{"formula": "ScPtCuSn", "sg": "F-43m, No. 216", "xc": "HSE06", "remark": "doubtful: it includes the strain energy of another functional's geometry", "energy of formation [eV/atom]": -0.83}
{"formula": "Sn2Sb2Te5", "sg": "P-3m1, No. 164", "xc": "r2SCAN+rVV10", "energy of formation [eV/atom]": -0.20}
{"formula": "TaRh", "sg": "Pmma, No. 51", "xc": "r2SCAN", "energy of formation [eV/atom]": -0.49}
{"formula": "Sn2TiS6", "sg": "P-31m", "xc": "r2SCAN", "remark": "doubtful: it includes the strain energy of another functional's geometry", "energy of formation [eV/atom]": -0.77}
{"formula": "RuCo5", "sg": "P-62m, No. 189", "xc": "MACE-MPA-0 (machine-learned potential)", "energy of formation [eV/atom]": 0.08}
{"formula": "MgAl2HfO6", "sg": "P-3m1, No. 164", "xc": "LDA", "remark": "doubtful: it includes the strain energy of another functional's geometry", "energy of formation [eV/atom]": -3.28}
{"formula": "Cu3SbTe4", "sg": "C2/m", "xc": "WC", "remark": "doubtful: it includes the strain energy of another functional's geometry", "energy of formation [eV/atom]": 0.11}
{"formula": "H8Fe3P2O12", "sg": "P21/c", "xc": "r2SCAN+rVV10", "energy of formation [eV/atom]": -1.57}
{"formula": "Ag7Cu", "sg": "C2/m", "xc": "PBEsol", "energy of formation [eV/atom]": 0.04}
{"formula": "La2LuScO6", "sg": "P-6m2, No. 187", "xc": "SOGGA", "energy of formation [eV/atom]": -3.22}
{"formula": "Ru2Sb3", "sg": "R-3c, No. 167", "xc": "r2SCAN", "energy of formation [eV/atom]": -0.15}
{"formula": "Mn7Si", "sg": "Fm-3m, No. 225", "xc": "r2SCAN", "energy of formation [eV/atom]": 0.09}
{"formula": "Au2In2Bi", "sg": "P-3m1", "xc": "PET-OMAD-S (machine-learned potential)", "energy of formation [eV/atom]": -0.13}
{"formula": "MnTiO3", "sg": "Pnma, No. 62", "xc": "PBEsol", "remark": "not the ground state", "energy of formation [eV/atom]": -2.42, "expt.": "MnTiO3 (pyrophanite, R-3): formation enthalpy = -1358.6 kJ/mol (298.15 K)"}
{"formula": "PbCdTe2", "sg": "P4/mmm, No. 123", "xc": "BEEF-vdW", "energy of formation [eV/atom]": -0.07}
{"formula": "Fe3Co4", "sg": "R3, No. 146", "xc": "MACE-MPA-0 (machine-learned potential)", "energy of formation [eV/atom]": 0.04}